Computed values

Ho2Ni2Pb (Cmmm) was studied in r²SCAN, where its elastic shear modulus equals 31 GPa and its tensile modulus equals 82 GPa.
Within r2SCAN+rVV10, marshite (copper monoiodide) is found to have an elastic shear modulus of 15 GPa and a tensile modulus of 42 GPa.
hexagonal AgSc(CO3)2 (P63/m, no. 176) was studied in r²SCAN, where its elastic shear modulus equals 21 GPa and its tensile modulus equals 58 GPa.
Within r²SCAN, tetragonal Y2OsO6 (P42/mnm, no. 136) is found to have an elastic shear modulus of 61 GPa and a tensile modulus of 163 GPa.
spinel Y2ZnSe4 was studied in r²SCAN, where its elastic shear modulus equals 26 GPa and its tensile modulus equals 68 GPa.
monoclinic Na6CrO4(O2)2 (P21/m, no. 11) was studied in r²SCAN, where its elastic shear modulus equals 15 GPa and its tensile modulus equals 38 GPa.
hexagonal Nb2Fe3Co9P7 (P-6, no. 174) was studied in r²SCAN, where its elastic shear modulus equals 123 GPa and its tensile modulus equals 315 GPa.
La2Sn2O7 (Fd-3m) was studied in r2SCAN+rVV10, where its elastic shear modulus equals 87 GPa and its tensile modulus equals 223 GPa.
triclinic NaGdGe28Te6Se24 (P1, no. 1) was studied in r²SCAN, where its elastic shear modulus equals 19 GPa and its tensile modulus equals 46 GPa.
Within r²SCAN, trigonal V9W3Au6C8 (P31m, no. 157) is found to have an elastic shear modulus of 96 GPa and a tensile modulus of 251 GPa.
Within r2SCAN+rVV10, rhombohedral CsYSe2 (R-3m, no. 166) is found to have an elastic shear modulus of 24 GPa and a tensile modulus of 61 GPa.
Within r²SCAN, monoclinic Sc2V2C3 (C2/m, no. 12) is found to have an elastic shear modulus of 100 GPa and a tensile modulus of 250 GPa.
Within r²SCAN, Ni3Pt6InSn2Sb6 (Cmcm) is found to have an elastic shear modulus of 25 GPa and a tensile modulus of 67 GPa.
Within r²SCAN, cubic KBaCeTaO6 (F-43m, no. 216) is found to have an elastic shear modulus of 73 GPa and a tensile modulus of 188 GPa.
Within r2SCAN+rVV10, LiSc2I2Br (I4/mmm) is found to have an elastic shear modulus of 19 GPa and a tensile modulus of 48 GPa.
Within PBEsol, tetragonal Nb5Tl2Te2 (P4/mmm, no. 123) is found to have an elastic shear modulus of 26 GPa and a tensile modulus of 69 GPa.